First-principles data

[r²SCAN+rVV10] α-cristobalite SiO2(101) with 4.9 single silanols per nm², loss peak (mostly the O-H stretch of hydrogen-bonded OH bonded to Mo) in the infrared difference spectrum (after less before, reacting groups only, field normal to the surface, 20 cm-1 line width) of the step O-MoCl3(OH)* + H2O → O-MoCl2(OH)2* + HCl (earlier: MoCl5 binds at O-H and loses Cl as HCl, then H2O replaces the grafted group's Cl with OH, releasing HCl), 1.6 nm² cell (remark: not checked against measurements; the product may have lower forms): lost infrared intensity, normalised to one cell and quoted for a single line of matching height = 170 km/mol